Simulation summary

Compound	Symmetry	Method	Result
Mg2Au8Sn	Immm	r²SCAN	ΔEf -0.25 eV/atom
Rb4PaU3S12	Im-3m	r2SCAN+rVV10	mean atomic volume 28.1 Å³/atom
Ta3W2Ru	P4/mmm	r²SCAN	shear modulus μ 101 GPa; elastic modulus 268 GPa; Poisson's ratio ν 0.33; density 17 g cm⁻³; bulk modulus of elasticity 265 GPa; universal anisotropy index A^U 0.16
V3Fe2Pt3	Immm	r²SCAN	EFG Vzz (Fe) 0.90 ×10²¹ V/m²; asymmetry parameter of the electric field gradient at Fe 0.61
Y3AuGa3	C2/m	r²SCAN	first-neighbor distance r(Ga–Ga) 2.57 Å; shortest Au–Ga distance 2.58 Å; shortest Y–Ga distance 3.06 Å
BaPd3Au2	P6/mmm	r²SCAN	intraband plasma frequency 3.68 eV; √⟨v_F²⟩ 4.79 ×10⁵ m/s; ρ0λ product 21.2 ×10⁻¹⁶ Ω m²; smallest intraband plasma frequency 2.90 eV; ωp,max 4.88 eV; ρλ along the most favorable axis 14.3 ×10⁻¹⁶ Ω m²
InSn2	I4/mmm	r²SCAN	PDOS(EF) of indium 5s orbitals per eV per atom of In 0.12; PDOS(EF) of indium 5p orbitals per eV per atom of In 0.26; PDOS(EF) of tin 5s orbitals per eV per atom of Sn 0.084; PDOS(EF) of tin 5p orbitals per eV per atom of Sn 0.40
HfPt2Cu	P4/mmm	r²SCAN	reflectance at a wavelength of 450 nm 49 %; reflectance at a wavelength of 550 nm 53 %; reflectance at a wavelength of 633 nm 50 %; reflectance at a wavelength of 650 nm 50 %
KAmO2(CO3)	P6_3/mmc	r²SCAN	mean atomic volume 13.9 Å³/atom
Sc3WC3	Cmcm	r²SCAN	per-atom electron population of the occupied Sc(3d) states 1.7; per-atom electron population of the occupied W(5d) states 4.7; per-atom electron population of the occupied C(2p) states 3.4; occupied C 2p band centre relative to EF -2.79 eV
Ti2PdAuAl2	P-6m2	r²SCAN	EFG Vzz (Ti) -5.97 ×10²¹ V/m²; asymmetry parameter of the electric field gradient at Ti 0.00; abs(CQ) for Ti 35.7 MHz; highest-frequency Ti NQR line 7.64 MHz; EFG Vzz (Pd) 5.70 ×10²¹ V/m²; asymmetry parameter of the electric field gradient at Pd 0.00
C7H3O2N2Cl	P-1	r2SCAN+rVV10	average net Bader charge per C atom 0.22 e; average net Bader charge per H atom 0.15 e; average net Bader charge per O atom -0.46 e; average net Bader charge per N atom -0.43 e; average net Bader charge per Cl atom -0.16 e